Calculated properties

Ti2IrRhCo2Al2 in P-4m2 / r2SCAN+rVV10 / DOS near E_F (about ±0.4 eV) 0.305 states/eV per atom / spin polarization ratio near the Fermi energy 95.77 % / largest atomic spin magnetic moment 1.284 Bohr magnetons
Sr2TiTaO6 in Fm-3m, neutral Sr-on-Ti antisite, 40-atom cell / r2SCAN+SOC / DOS near E_F (about ±0.4 eV) 0.119 states/eV per atom
Zr4RuPd in P4/mmm / HSE03 / DOS near E_F (about ±0.4 eV) 0.660 states/eV per atom
ScPdSi in P31m / r2SCAN+SOC / DOS near E_F (about ±0.4 eV) 0.493 states/eV per atom